Simulation summary

crystal	case	theory	remark	result
SiH2I2 adsorbed on fluorinated wurtzite ZnO(10-10), with 11.9 F per nm²	coverage 0.75 per nm², intact	rev-vdW-DF2//r²SCAN+rVV10	not checked against measurements; the surface is metastable, as it has a lower form; at best metastable, as a reacted form is lower in r2SCAN+rVV10	adsorption energy E_ads (negative = exothermic) -0.51 eV
(CH3)3CNH2 adsorbed on Mo(111)	-	rev-vdW-DF2	this method missed its lab check	E_ads (negative if bound) -1.38 eV; E_form (ref. CH4(g), NH3(g), H2(g)) 1.22 eV
TiCl4(ads) on bare monoclinic-phase ZrO2(-111)	associative (non-dissociative) adsorption at 0.75 nm⁻²	rev-vdW-DF2//r²SCAN+rVV10	not checked against measurements	adsorption energy E_ads (negative = exothermic) -2.56 eV
MoF6 on an unsupported h-BN monolayer	associative (non-dissociative) adsorption at 0.74 nm⁻²	HSE06-D3//r²SCAN+rVV10	not checked against measurements	adsorption energy E_ads (negative = exothermic) -0.29 eV
pyrrole adsorbed on a free monolayer of MoS2	associative (non-dissociative) adsorption at 0.72 nm⁻²	rev-vdW-DF2//r²SCAN+rVV10	not checked against measurements	adsorption energy E_ads (negative = exothermic) -0.46 eV
SiH2(NHtBu)2 adsorbed on α-cristobalite SiO2(101) with 2.4 OSiMe3 and 2.4 OH per nm²	associative (non-dissociative) adsorption at 0.61 nm⁻²	rev-vdW-DF2//r²SCAN+rVV10	not checked against measurements; distant slab atoms move, so it may depend on the cell's size; one of several forms of this termination	adsorption energy E_ads (negative = exothermic) -0.48 eV
InMe3 adsorbed on amorphous HfO2 with 6.7 OH per nm²	associative (non-dissociative) adsorption at 0.84 nm⁻²	ωB97M-V//r²SCAN+rVV10	not checked against measurements; one small patch, and a learned potential made the glass	adsorption energy E_ads (negative = exothermic) -1.24 eV
SiMe3(NEt2) adsorbed on bare Ru(0001)	associative (non-dissociative) adsorption at 0.99 nm⁻²	vdW-DF2	the same calculation in r2SCAN+rVV10 missed its lab check	adsorption energy E_ads (negative = exothermic) -0.67 eV
nitrogen adatom on a clean iridium (111) surface	surface coverage 0.98 /nm²	rev-vdW-DF2	the same calculation in r2SCAN+rVV10 missed its lab check	adsorption energy E_ads (negative = exothermic) -5.37 eV; adsorption energy using one-half the total energy of free N2 as the zero -0.22 eV
MoO2I adsorbed on Si-terminated Mo5Si3(110)	-	r²SCAN+rVV10//rev-vdW-DF2	the same calculation in rev-vdW-DF2 missed its lab check	E_ads (negative if bound) -4.83 eV; formation energy w.r.t. Mo(s) + HI(g) + H2O(g) + H2(g) -2.93 eV
HCHO adsorbed on Al-terminated θ-CuAl2(001)	-	rev-vdW-DF2	this method missed its lab check	E_ads (negative if bound) -2.54 eV; E_form (ref. CH4(g), H2O(g), H2(g)) -0.20 eV
SnCl4 on the bare NiAl(110) surface	associative (non-dissociative) adsorption at 1.08 nm⁻²	rev-vdW-DF2	the same calculation in r2SCAN+rVV10 missed its lab check; partly dissociated, with a bond stretched by over 18%; at best metastable, as a reacted form is lower in r2SCAN+rVV10	adsorption energy E_ads (negative = exothermic) -3.40 eV